1. amorphous In-Ga-Zn-O (In:Ga:Zn = 10:1:1), In atom (bonded to 6 O; 3.97 Å from the defect) at interstitial H (charge -1; as a hydroxyl; nearest metals In at 2.5 Å, In at 2.7 Å, In at 2.8 Å, Ga at 2.8 Å and Ga at 2.9 Å): LAK on r2SCAN geometries (remark: such values missed their lab check, which had only other elements; a learned potential made the glass; it may ionize in a larger cell; metals trap two of the electrons, and in HSE06 such forms are almost never as stable as charge +1) quadrupole coupling C_Q of ¹¹⁵In -195 MHz
2. a-In-Ga-O (cation ratio In:Ga = 1:1), In atom (neighbours O at 2.12, 2.15, 2.20 and 2.23 Å; H at 1.85 Å; nearest metal In at 3.30 Å; 1.85 Å from the defect) at an O vacancy holding one H (charge +1; as H on metal; the missing O was bonded to 2 In and 2 Ga; nearest metals Ga at 2.1 Å, In at 2.2 Å, Ga at 2.4 Å, In at 2.9 Å and In at 3.4 Å): DFT (r2SCAN) (remark: such values missed their lab check, which had only other elements; a learned potential made the glass; the structure isn't a minimum in HSE06) quadrupole coupling C_Q of ¹¹⁵In 211 MHz, field-gradient asymmetry η 0.49
3. amorphous In-Zn oxide (In:Zn = 1:3), In atom (bonded to 6 O; to 5 O without the defect; 3.62 Å from the defect) at an O vacancy holding two H (charge +2; as one H on metal and a hydroxyl; the missing O was bonded to 3 In and 1 Zn; nearest metals Zn at 1.7 Å, In at 2.0 Å, In at 2.6 Å, In at 3.0 Å and In at 3.6 Å): LAK on r2SCAN geometries (remark: such values missed their lab check, which had only other elements; a learned potential made the glass) quadrupole coupling C_Q of ¹¹⁵In -208 MHz
4. a-In-Ga-O (cation ratio In:Ga = 3:1), In atom (bonded to 5 O; to 6 O without the defect; 2.56 Å from the defect) at an O vacancy (charge +2; the missing O was bonded to 3 In and 1 Ga; nearest metals In at 1.9 Å, In at 2.2 Å, Ga at 2.4 Å, In at 2.6 Å and In at 3.3 Å): DFT (r2SCAN) (remark: such values missed their lab check, which had only other elements; a learned potential made the glass; the sign means little, as η is near 1) quadrupole coupling C_Q of ¹¹⁵In 169 MHz, field-gradient asymmetry η 0.99
5. a-In-Zn-O (cation ratio In:Zn = 1:2), In atom (bonded to 5 O; 3.45 Å from the defect) at an O vacancy holding one H (charge +1; as H on metal; the missing O was bonded to 1 In and 3 Zn; nearest metals Zn at 1.9 Å, Zn at 2.0 Å, In at 2.3 Å, Zn at 2.6 Å and Zn at 3.4 Å): LAK on r2SCAN geometries (remark: such values missed their lab check, which had only other elements; a learned potential made the glass) quadrupole coupling C_Q of ¹¹⁵In -162 MHz
6. a-In-Ga-O (cation ratio In:Ga = 2:1), In atom (bonded to 6 O; 3.77 Å from the defect) at an O vacancy (charge 0; the missing O was bonded to 2 In and 1 Ga; nearest metals Ga at 1.6 Å, In at 2.0 Å, In at 2.6 Å, In at 3.1 Å and In at 3.4 Å): HSE06 on r2SCAN geometries (remark: such values missed their lab check, which had only other elements; a learned potential made the glass) quadrupole coupling C_Q of ¹¹⁵In 227 MHz
7. a-In-Ga-O (cation ratio In:Ga = 1:2), In atom (bonded to 6 O at 2.09 to 2.26 Å), defect-free, quenched sample 6: HSE06 on r2SCAN geometries (remark: such values missed their lab check, which had only other elements; a learned potential made the glass) quadrupole coupling C_Q of ¹¹⁵In 158 MHz
8. amorphous In-Ga-Zn-O (In:Ga:Zn = 2:3:1), In atom (bonded to 6 O; 3.92 Å from the defect) at an O vacancy holding one H (charge +1; as H on metal; the missing O was bonded to 3 In and 1 Ga; nearest metals In at 2.3 Å, In at 2.4 Å, Ga at 2.4 Å, In at 2.5 Å and Ga at 2.8 Å): HSE06 on r2SCAN geometries (remark: such values missed their lab check, which had only other elements; a learned potential made the glass) quadrupole coupling C_Q of ¹¹⁵In -250 MHz